[GGA-PBE] Ti2InN3 (P-3m1), (10-10) surface, 5.3 Å film: electron affinity = 4.6 eV
[PET-OMat-S (machine-learned potential)] zincblende indium monoantimonide (F-43m, No. 216), silicon dopant on an indium site (Si_In), 1 in 16: substitution energy = 1.0 eV
[DFT-LDA] Th4As3PTe4 (I-42m, No. 121): density of states within about 0.4 eV of the Fermi level = 0.289 states/eV per atom
[GGA-PBEsol] α-cristobalite SiO2 (P41212), (001) surface, 8.9 Å film: electron affinity = 4.6 eV [lab value: SiO2 (amorphous): electron affinity 0.9 eV (300 K, approximate)]
[r2SCAN+D3(BJ)] WMoS2Se2 (Cm, No. 8), two-dimensional structure, 2 layers: hole mass (harmonic mean over directions) = 1.187 m_e
[r²SCAN] Ta2NbCN2 (Amm2, No. 38), (010) face, 13.8 Å film (remark: doubtful: it includes the strain energy of another functional's geometry): surface energy = 3.3 J/m2
[PBE+D3] Al4P2AsSb (R3m, No. 160), tellurium dopant on an antimony site (Te_Sb), 1 in 4 (remark: doubtful: it includes the strain energy of another functional's geometry): substitution energy = 0.0 eV
[PET-OMat-S+D3(BJ) (machine-learned potential)] AgInBr4 (P21/c): elastic Debye temperature = 139.9 K
[GGA-PBE] GeSi5N8 (I-4, No. 82): lattice constant a = 6.536 Å, lattice constant c = 6.585 Å
[GGA-PBEsol] MgZnTe2 (P3m1, No. 156), (11-20) face, 8.8 Å film: electron affinity = 3.4 eV
[PW91] WC-type NbN (P-6m2) (remark: doubtful: it includes the strain energy of another functional's geometry): formation energy = -1.2 eV/atom [lab value: NbN (phase not stated): formation enthalpy -56.2 kcal/mol (298 K)]
[optB88-vdW] CoAl6 (I4/mmm), (100) surface, 7.0 Å film: work function = 3.8 eV